{"compound": "4H-SiC", "system": "B–O complex (BSi–OC), 4H polytype, charge 0, Cs symmetry, atom: the defect's B, with 3 C as neighbours", "method": "r²SCAN", "ωE (stiffest axis, all other atoms clamped) [cm-1]": 737, "Einstein wavenumber along the intermediate principal axis (all other atoms fixed) [cm-1]": 728, "single-atom vibrational frequency in the softest direction with all other atoms frozen [cm-1]": 473}
{"compound": "the gas-phase ligand exchange PtH2(CH3)Cp + AlH3 → PtH3Cp + AlH2(CH3)", "method": "PW6B95-D3(BJ) on a saddle from the learned potential OrbMol-v2", "remark": "not checked against measurements; DFT didn't confirm this saddle", "electronic energy of the transition structure in step 2 of the 2-step singlet mechanism referenced to the isolated reactants [kJ/mol]": -25.1}
{"compound": "amorphous HfO2 on monolayer MoS2", "system": "Mo atom (bonded to 5 S at 2.38 to 2.40 Å and 1 Cl at 2.47 Å; bonded to the added Cl; 3.1 Å into the monolayer MoS2 from the interface) at Cl on S's site with added H (charge +1; spin moment 1 μB; 0.6 Å into the monolayer MoS2 from the interface) in a stack", "method": "r2SCAN ΔSCF on HSE06+D3(BJ) geometries", "remark": "atoms' shifts narrowly missed their lab check; one small model of the interface; the mean of any spin-split line", "defect-induced shift in the Mo 3d binding energy of the same atom [eV]": 0.09}
{"compound": "amorphous In-Ga oxide (In:Ga = 1:1)", "system": "O atom (bonded to 4 In; 2.54 Å from the defect) at an O vacancy (charge 0; the missing O was bonded to 3 In and 1 Ga; nearest metals Ga at 1.6 Å, In at 2.1 Å, In at 2.3 Å, In at 2.6 Å and In at 3.2 Å)", "method": "r²SCAN", "remark": "not checked against measurements; a learned potential made the glass; with the core hole its sign may differ", "initial-state oxygen 1s core-electron binding energy minus its mean value in the film without defects [eV]": 0.32, "ΔEB(O 1s, initial state) with respect to the same site in the defect-free cell [eV]": 0.15}
{"compound": "HfZrO4", "space_group": "Pc", "system": "vacancy of O next to a vacancy of O, on the O site with 2 Hf + 1 Zr neighbours at a mean 2.11 Å and the O site with 2 Hf + 2 Zr neighbours at a mean 2.19 Å, net spin 0 μB at charge -2 and 1 μB at charge -3", "method": "DD-r2SCAN + one-dimensional multiphonon theory with HSE06 coupling", "remark": "one charge is never the lowest (negative U); the carrier changes its orbital on the way; from an extrapolated curve; such values missed their lab check badly, and real capture can be far faster", "direct multiphonon-emission cross section for conduction-band electron capture at 300 K, q = -2 [cm²]": 7.1e-18}
{"compound": "Ni-Al compound Ni₂Al₃", "space_group": "P-3m1, No. 164", "system": "V_Al–I complex, symmetry-distinct Al site of lowest energy, 5 I–Ni and 6 I–Al contacts, vacancy creation included, I via conversion of HI to H₂, elemental Al reservoir", "method": "RPBE on rescaled r2SCAN geometries", "remark": "not checked against measurements", "solution energy without ZPE correction [eV]": 3.48, "heat of solution with the ZPE correction calculated in r2SCAN [eV]": 3.50}
{"compound": "InP", "space_group": "F-43m", "system": "Cd on In's site at the In core of the 90° Shockley partial, Burgers vector 1/6⟨112⟩, line along ⟨110⟩, glide plane (111), core structure: glide set, with the double-period reconstruction, one defect per 16.7 Å of line", "method": "r²SCAN", "remark": "this method missed its lab check in Si; includes the potential of a charged line, which depends on the cell", "defect–dislocation binding energy at EF = EV + 0.54 eV, positive for attraction [eV]": 0.76, "defect–dislocation binding energy at EF = EV + 1.03 eV, positive for attraction [eV]": 0.00}
{"compound": "gaseous Y(OH)(OiPr)2", "system": "name: hydroxodiisopropoxoyttrium", "method": "ωB97M-V//ωB97X-D3(BJ)", "ΔE for cation relaxation from the neutral equilibrium structure [eV]": -0.74, "anion relaxation energy (E_relaxed − E_neutral geometry) [eV]": -0.19}
{"compound": "gas-phase dissociative ionization e⁻ + Y(NH2)(NMe2)2 → Y(NH2)(NMe2)⁺ + NMe2 + 2 e⁻", "method": "r2SCAN-D4//ωB97X-D3(BJ)", "remark": "not checked against measurements", "thermochemical threshold at 0 K [eV]": 8.58}
{"compound": "amorphous phase of In-Ga-Zn-O with 4:1:1 cation stoichiometry", "system": "O atom (bonded to 2 In and 1 Ga; to 1 In and 2 Ga without the defect; 3.31 Å from the defect) at interstitial H (charge -1; as a hydroxyl; nearest metals Ga at 2.5 Å, Ga at 2.5 Å, In at 2.6 Å, In at 2.7 Å and In at 2.8 Å)", "method": "r²SCAN", "remark": "such values missed their lab check; a learned potential made the glass; the structure isn't a minimum in HSE06; metals trap two of the electrons, and in HSE06 such forms are almost never as stable as charge +1", "¹⁷O QCC (C_Q) [MHz]": 4.01, "quadrupole asymmetry parameter η": 0.13}
{"compound": "hexagonal GeO₂", "system": "interstitial Al atom (Alᵢ), at the energy minimum of the migration path", "method": "PBEsol", "remark": "not checked against measurements", "relaxation volume of the defect with charge +1, electron chemical potential at the VBM [Å³]": 27.6, "defect relaxation volume in charge state +1 at EF = E_CBM [Å³]": 32.6}
{"compound": "IrO2", "space_group": "P42/mnm", "system": "I migration by the interstitial mechanism, in the fastest direction, along [001], under 1 bar each of HI and H2, as if the solution stayed dilute and no compound formed", "method": "RPBE + harmonic transition-state theory on rescaled r2SCAN geometries and vibrations", "remark": "not checked against measurements; the small cell strains the interstitial, raising its energy; in at least one functional the barrier is too small to resolve; reaching this path from the most stable site may cost more", "log10 permeability in atoms/(m·s) at 100 °C": -104.8, "log10 permeability in atoms/(m·s) at 400 °C": -50.9, "log10 permeability in atoms/(m·s) at 800 °C": -25.8}
{"compound": "a free-standing (001) film of 6 cation layers cut from polar orthorhombic (Pca21) ZrO2", "system": "polar axis c, 1×2 cell, with 2 × (OH⁻ added on the positive face and H⁺ added on the negative face), doped with 2 In for Zr and 1 O vacancy per 53 Å² cell, dopants in the outermost cation layer at the polarization's negative face", "method": "r2SCAN+rVV10", "remark": "not checked against measurements; sensitive to the arrangement of H; the k-mesh can miss a band edge", "ionisation energy of the positively polarised face [eV]": 6.51, "IP (P⁻ surface) [eV]": 5.69, "electron affinity of the positive polar surface [eV]": 3.40, "EA (negative polar face) [eV]": 2.58, "calculated band-gap energy (counting any surface states) [eV]": 3.11}
{"compound": "gaseous ZrCl3(NiPr2)", "system": "name: trichloro(diisopropylamido)zirconium", "method": "G0W0@ωB97X-D3(BJ)//ωB97X-D3(BJ)", "remark": "not checked against measurements", "binding energy of occupied level 1, counted from the highest, with levels of like energy grouped [eV]": 9.2, "binding energy of occupied level 2, counted from the highest, with levels of like energy grouped [eV]": 11.2, "binding energy of occupied level 3, counted from the highest, with levels of like energy grouped [eV]": 11.4, "binding energy of occupied level 4, counted from the highest, with levels of like energy grouped [eV]": 11.6, "binding energy of occupied level 5, counted from the highest, with levels of like energy grouped [eV]": 11.8, "binding energy of occupied level 6, counted from the highest, with levels of like energy grouped [eV]": 12.2}
{"compound": "elementary step SiH₂Cl₂* → SiH₂Cl* + Cl* on the Si termination of Mo₃Si(110) at 14.8 nm⁻² F precoverage", "system": "lateral cell area: 1.35 nm²", "method": "optB88-vdW//rev-vdW-DF2", "remark": "the same calculation in rev-vdW-DF2 missed its lab check on clean surfaces' barriers; the layer has a lower arrangement that the search missed; the surface itself rearranges; counts from the reactant's rearranged layer; the top may be too high, as its layer is in a higher form than the reactant's; may include a further rebuilding of the surface", "apparent activation barrier, referenced to the gas-phase reactant [eV]": 2.02}
{"compound": "the reaction C2H5* → C2H4* + H* on Si-terminated NiSi2(111) precovered with 15.6 Si per nm²", "system": "1.15 nm² cell", "method": "rev-vdW-DF2", "remark": "this method missed its lab check on clean surfaces' barriers; the barrier may be too high, as the path starts above the reactants' lowest state; the surface itself rearranges", "transition-state destabilisation relative to the clean surface, both energies referenced to the gas (positive = less stable) [eV]": 0.32}